First-principles data

evGW@r²SCAN predicts that In4Ga2P5As [No. 156] has a calculated smallest direct gap of 1.048 eV. PBEsol gives Mg3Zn5S6Se2 [P3m1] a formation energy of -0.97 eV/atom. PBEsol gives Hf3Mo2C2N3 [No. 160] (at 5 gigapascals) a volume of 10.9 Å³/atom. r2SCAN predicts that TiNbO4 [No. 119] ([100]–[001] shear strain: +6.75%) has a magnetic moment of 0.13 μB/atom.